Calculations on a Ga atom (bonded to 4 O; 2.94 Å from the defect) at interstitial H (charge -1; as H on metal; nearest metals Ga at 1.6 Å, Ga at 2.5 Å, Zn at 2.6 Å, Ga at 2.9 Å and Ga at 3.1 Å) in amorphous Ga-Zn oxide (Ga:Zn = 2:1) with DFT (r2SCAN) (remark: not checked against measurements; a learned potential made the glass; usually not the lowest form at this charge; without the cell's charged background, about 0.2 eV higher per unit of positive charge; with the core hole its sign may differ) yield an initial-state Ga 1s binding energy relative to the average for gallium in the defect-free film of 0.09 eV and a ΔE$_{B}$(Ga 1s, initial state) with respect to the same site in the defect-free cell of -0.07 eV.
With DFT (r2SCAN), we obtain for a Ga atom (neighbours O at 1.86, 1.88 and 1.94 Å; H at 1.54 Å; nearest metal Ga at 3.12 Å; 1.54 Å from the defect) at interstitial H (charge -1; as H on metal; nearest metals Ga at 1.5 Å, Ga at 2.5 Å, Ga at 3.0 Å, Ga at 3.1 Å and Ga at 3.3 Å) in a-In-Ga-O (cation ratio In:Ga = 1:2) (remark: not checked against measurements; a learned potential made the glass; usually not the lowest form at this charge; without the cell's charged background, about 0.2 eV higher per unit of positive charge; with the core hole its sign may differ) an initial-state Ga 1s binding energy relative to the average for gallium in the defect-free film of -0.22 eV and a ΔE$_{B}$(Ga 1s, initial state) with respect to the same site in the defect-free cell of -0.12 eV.
Calculations on a Ga atom (bonded to 5 O; to 4 O without the defect; 3.72 Å from the defect) at an O vacancy holding two H (charge 0; as two H on metals; the missing O was bonded to 1 Ga and 3 Zn; nearest metals Zn at 1.6 Å, Ga at 2.0 Å, Zn at 2.2 Å, Zn at 2.3 Å and Ga at 3.3 Å) in amorphous Ga-Zn oxide (Ga:Zn = 1:5) with DFT (r2SCAN) (remark: not checked against measurements; a learned potential made the glass; with the core hole its sign may differ) yield an initial-state Ga 1s binding energy relative to the average for gallium in the defect-free film of 0.28 eV and a ΔE$_{B}$(Ga 1s, initial state) with respect to the same site in the defect-free cell of 0.19 eV.
With DFT (r2SCAN), we obtain for a Ga atom (bonded to 4 O; to 5 O without the defect; 2.03 Å from the defect) at an O vacancy (charge 0; the missing O was bonded to 1 In, 2 Ga and 1 Zn; nearest metals In at 1.6 Å, Ga at 2.0 Å, Zn at 2.1 Å, Ga at 2.2 Å and Zn at 3.6 Å) in a-In–Ga–Zn–O with cation ratio In:Ga:Zn = 1:3:2 (remark: not checked against measurements; a learned potential made the glass; with the core hole its sign may differ) an initial-state Ga 1s binding energy relative to the average for gallium in the defect-free film of 0.28 eV and a ΔE$_{B}$(Ga 1s, initial state) with respect to the same site in the defect-free cell of 0.27 eV.
With DFT (r2SCAN), we obtain for a Ga atom (bonded to 4 O; 3.15 Å from the defect) at an O vacancy holding one H (charge -1; as H on metal; the missing O was bonded to 2 In, 1 Ga and 1 Zn; nearest metals In at 2.0 Å, In at 2.2 Å, Zn at 2.5 Å, Ga at 3.0 Å and Zn at 3.1 Å) in a-In–Ga–Zn–O with cation ratio In:Ga:Zn = 2:1:3 (remark: not checked against measurements; a learned potential made the glass; metals trap two of the electrons, and in HSE06 such forms are almost never as stable as charge +1; without the cell's charged background, about 0.2 eV higher per unit of positive charge; with the core hole its sign may differ) an initial-state Ga 1s binding energy relative to the average for gallium in the defect-free film of 0.26 eV and a ΔE$_{B}$(Ga 1s, initial state) with respect to the same site in the defect-free cell of 0.06 eV.
Calculations on a Ga atom (bonded to 4 O; 3.49 Å from the defect) at an O vacancy holding one H (charge +1; as H on metal; the missing O was bonded to 3 In; nearest metals In at 2.0 Å, In at 2.5 Å, In at 3.2 Å, In at 3.3 Å and Ga at 3.5 Å) in a-In–Ga–Zn–O with cation ratio In:Ga:Zn = 3:2:1 with DFT (r2SCAN) (remark: not checked against measurements; a learned potential made the glass; without the cell's charged background, about 0.2 eV higher per unit of positive charge; with the core hole its sign may differ) yield an initial-state Ga 1s binding energy relative to the average for gallium in the defect-free film of 0.14 eV and a ΔE$_{B}$(Ga 1s, initial state) with respect to the same site in the defect-free cell of 0.08 eV.
Calculations on a Ga atom (bonded to 4 O; 3.79 Å from the defect) at an O vacancy holding one H (charge -1; as H on metal; the missing O was bonded to 2 Ga and 1 Zn; nearest metals Zn at 1.7 Å, Ga at 1.9 Å, Zn at 2.5 Å, Zn at 3.0 Å and Ga at 3.1 Å) in a-Ga-Zn-O (cation ratio Ga:Zn = 1:1) with DFT (r2SCAN) (remark: not checked against measurements; a learned potential made the glass; metals trap two of the electrons; includes a lasting rearrangement of the glass; without the cell's charged background, about 0.2 eV higher per unit of positive charge; with the core hole its sign may differ) yield an initial-state Ga 1s binding energy relative to the average for gallium in the defect-free film of -0.06 eV and a ΔE$_{B}$(Ga 1s, initial state) with respect to the same site in the defect-free cell of 0.20 eV.
Calculations on a Ga atom (neighbours O at 1.87, 1.93, 2.00, 2.00 and 2.02 Å; nearest metal Ga at 2.77 Å; 2.17 Å from the defect) at an O vacancy (charge +2; the missing O was bonded to 1 In and 2 Ga; nearest metals In at 1.8 Å, Ga at 2.2 Å, Ga at 2.5 Å, In at 3.2 Å and Ga at 3.5 Å) in amorphous In-Ga-Zn oxide (In:Ga:Zn = 1:4:1) with DFT (r2SCAN) (remark: not checked against measurements; a learned potential made the glass; includes a lasting rearrangement of the glass; without the cell's charged background, about 0.2 eV higher per unit of positive charge; with the core hole its sign may differ) yield an initial-state Ga 1s binding energy relative to the average for gallium in the defect-free film of 0.39 eV and a ΔE$_{B}$(Ga 1s, initial state) with respect to the same site in the defect-free cell of 0.56 eV.
With DFT (r2SCAN), we obtain for a Ga atom (neighbours O at 1.81, 1.85, 1.85 and 1.94 Å; nearest metal Ga at 2.83 Å; 2.6 Å from the defect) at interstitial H (charge +1; as a hydroxyl; nearest metals Ga at 2.5 Å, Ga at 2.6 Å, Ga at 3.1 Å, Ga at 3.4 Å and Ga at 3.5 Å) in a-Ga-Zn-O (cation ratio Ga:Zn = 5:1) (remark: not checked against measurements; a learned potential made the glass; without the cell's charged background, about 0.2 eV higher per unit of positive charge; with the core hole its sign may differ) an initial-state Ga 1s binding energy relative to the average for gallium in the defect-free film of 0.41 eV and a ΔE$_{B}$(Ga 1s, initial state) with respect to the same site in the defect-free cell of 0.77 eV.
With DFT (r2SCAN), we obtain for a Ga atom (bonded to 4 O; 2.47 Å from the defect) at an O vacancy (charge +2; the missing O was bonded to 3 In and 1 Ga; nearest metals In at 2.4 Å, Ga at 2.5 Å, In at 2.5 Å, In at 2.6 Å and Ga at 3.3 Å) in a-In-Ga-O (cation ratio In:Ga = 2:1) (remark: not checked against measurements; a learned potential made the glass; includes a lasting rearrangement of the glass; without the cell's charged background, about 0.2 eV higher per unit of positive charge; with the core hole its sign may differ) an initial-state Ga 1s binding energy relative to the average for gallium in the defect-free film of -0.03 eV and a ΔE$_{B}$(Ga 1s, initial state) with respect to the same site in the defect-free cell of 0.17 eV.
Calculations on a Ga atom (bonded to 4 O; 3.80 Å from the defect) (the higher in shift of 2 such) at interstitial H (charge +1; as a hydroxyl; nearest metals Ga at 2.4 Å, Ga at 2.4 Å, Ga at 2.5 Å, Ga at 2.5 Å and Ga at 2.6 Å) in Ga$_{2}$O$_{3}$ (amorphous) with DFT (r2SCAN) (remark: not checked against measurements; a learned potential made the glass; without the cell's charged background, about 0.2 eV higher per unit of positive charge; with the core hole its sign may differ) yield an initial-state Ga 1s binding energy relative to the average for gallium in the defect-free film of 0.14 eV and a ΔE$_{B}$(Ga 1s, initial state) with respect to the same site in the defect-free cell of 0.16 eV.
With DFT (r2SCAN), we obtain for a Ga atom (bonded to 4 O; 3.61 Å from the defect) at an O vacancy with one H 2.8 Å away (charge -1; as H on metal; the missing O was bonded to 2 Ga and 2 Zn; the metals nearest to the vacant site are Ga at 1.5 Å, Ga at 1.6 Å, Zn at 2.5 Å, Zn at 2.8 Å and Ga at 3.6 Å) in InGaZnO$_{4}$ (amorphous, low density, 5.24 g/cm³) (remark: not checked against measurements; a learned potential made the glass; metals trap two of the electrons, and in HSE06 such forms are almost never as stable as charge +1; without the cell's charged background, about 0.2 eV higher per unit of positive charge; with the core hole its sign may differ) an initial-state Ga 1s binding energy relative to the average for gallium in the defect-free film of -0.54 eV and a ΔE$_{B}$(Ga 1s, initial state) with respect to the same site in the defect-free cell of -0.22 eV.